Computed values

[rev-vdW-DF2] bare InAs(110), band of the In-N stretch of N bonded to two C and In (mixed with the skeletal bend at N bonded to two C and In; one mode per cell) at the reacting site after the step SiMe3(NMe2) → SiMe3* + NMe2*, 1.6 nm² per periodic cell (remark: the product may have lower forms): harmonic vibrational wavenumber ν̃ = 480 cm-1
[DFT (PBEsol)] hydroxylated (101) face of α-cristobalite SiO2 with 4.9 OH nm⁻² present as single silanols, band of the bend of OH bonded to Mg and Si (mixed with the Si-O stretch of OH bonded to Mg and Si; the lower in wavenumber of 2 such; one mode per cell) at the reacting site after the step Mg-O-H* + HfCl4 → Mg-O-HfCl3* + HCl (earlier: MgCp2 binds at O-H and loses Cp as CpH, then H2O replaces the grafted group's Cp with OH, releasing CpH), 1.6 nm² per periodic cell (remark: such values missed their lab check in r2SCAN+rVV10; the product may have lower forms): harmonic vibrational wavenumber ν̃ = 937 cm-1
[DFT (PBEsol)] amorphous InGaZnO4 surface carrying 6.9 × 10¹⁴ OH/cm², band of the rock of CH3 bonded to Al (the lower in wavenumber of 2 such; 2 modes per cell) at the reacting site after the step O-H* + AlMe3 → O-AlMe2* + CH4, 1.2 nm² per periodic cell (remark: such values missed their lab check in r2SCAN+rVV10; one small patch, and a learned potential made the glass; the product may have lower forms): mean harmonic wavenumber weighted by IR intensity = 581 cm-1
[DFT (PBEsol)] otherwise H-terminated Si(110), band of the bend of SiH bonded to three Si (8 modes per cell) beside the reacting site before the step BCl3(g) → BCl2* + Cl* (at two bonded surface atoms (bare Si and bare Si)), 1.3 nm² per periodic cell: mean harmonic wavenumber weighted by IR intensity = 593 cm-1
[rev-vdW-DF2] β-Si3N4(0001) with surface densities of 6.0 nm⁻² for NH2 and 6.0 nm⁻² for NH, band of the rock of NH2 bonded to Hf and Si (mixed with the Si-N stretch of NH2 bonded to Hf and Si; one mode per cell) at the reacting site before the step N-HfCl(NH2)2* + NH3 → N-Hf(NH2)3* + HCl (earlier: HfCl4 binds at N-H and loses Cl as HCl, then NH3 replaces the grafted group's Cl with NH2, releasing HCl (twice)), 1.5 nm² per periodic cell (remark: such values missed their lab check in r2SCAN+rVV10; less sure, as it couples to atoms that were held): harmonic vibrational wavenumber ν̃ = 822 cm-1
[rev-vdW-DF2] bare (111)-oriented Ir, band of the C-C stretch of CH bonded to two C and Pt (mixed with the bend of CH bonded to two C and Pt; the 3rd highest in wavenumber of 3 such; one mode per cell) at the reacting site after the step Pt(MeCp)Me3 → C9H15Pt* + H* (Pt(MeCp)Me3 dissociates at a C-H bond of the ring's methyl), 1.0 nm² per periodic cell (remark: such values missed their lab check in r2SCAN+rVV10; the product may have lower forms): harmonic vibrational wavenumber ν̃ = 960 cm-1
[DFT (PBEsol)] Ru(0001), with a quarter layer of O in hcp hollows (2×2), band of the rock of CH2 bonded to C and two Ru (one mode per cell) at the reacting site after the step ZnEt2 → ZnEt* + Et*, 1.0 nm² per periodic cell (remark: such values missed their lab check in r2SCAN+rVV10; the product may have lower forms): harmonic vibrational wavenumber ν̃ = 500 cm-1
[r²SCAN+rVV10] bare Cu(111), band of the bend of CH bonded to two C and Ru (the 5th highest in wavenumber of 6 such; 2 modes per cell) at the reacting site after the step RuCp2 → Ru(C5H5)* + C5H5*, 0.9 nm² cell (remark: such values missed their lab check in r2SCAN+rVV10; the product may have lower forms): mean harmonic wavenumber weighted by IR intensity = 886 cm-1
[r²SCAN+rVV10] hydroxylated α-Al2O3(0001), with 15.3 bridging OH per nm², band of the Hf-O stretch of O bonded to two Al and Hf (mixed with the Al-O stretch of O bonded to two Al and Hf; one mode per cell) at the reacting site after the step O-H* + HfI4 → O-HfI3* + HI, 1.4 nm² cell (remark: such values missed their lab check in r2SCAN+rVV10; the product may have lower forms): harmonic vibrational wavenumber ν̃ = 771 cm-1, harmonic wavenumber ν̃ of the deuterated analogue (D instead of H) = 769 cm-1
[DFT (PBEsol)] amorphous HfO2 surface carrying 6.7 × 10¹⁴ OH/cm², band of the antisymmetric Hf-O stretch of OH bonded to two Hf (one mode per cell) at the reacting site before the step O-H* + O-HfCl3* → (O)2HfCl2* + HCl (earlier: HfCl4 binds at O-H and loses Cl as HCl), 1.2 nm² per periodic cell (remark: such values missed their lab check in r2SCAN+rVV10; one small patch, and a learned potential made the glass): harmonic vibrational wavenumber ν̃ = 513 cm-1
[r²SCAN+rVV10] bare (110)-oriented Mo, band of the bend of CH bonded to two C and two Mo (mixed with the C-C stretch of CH bonded to two C and two Mo; C-C stretch of CH bonded to two C and Mo; the 2nd highest in wavenumber of 7 such; one mode per cell) at the reacting site before the step C5H5* + H* → CpH (earlier: CpH dissociates at a bond to H), 1.1 nm² per periodic cell (remark: such values missed their lab check in r2SCAN+rVV10): harmonic vibrational wavenumber ν̃ = 1289 cm-1
[HSE06 at r²SCAN's lattice] cubic Y2O3 in Ia-3, Al on Y's site next to a vacancy of O, charge -2, C1 symmetry, local vibrational mode: the 2nd highest of 2, mainly a stretch of O-Al (remark: its lab check passed, but had no case like this; may lie within the host's longitudinal optical band): ω_harm = 633 cm-1
[RPBE at r²SCAN's lattice] zinc-blende GaAs in F-43m, Se on As's site next to Si on As's site, charge 0, Cs symmetry, local vibrational mode: the 3rd highest of 3, mainly a stretch of Ga-Si: ω_harm (64-site cell, 1 k-point) = 381 cm-1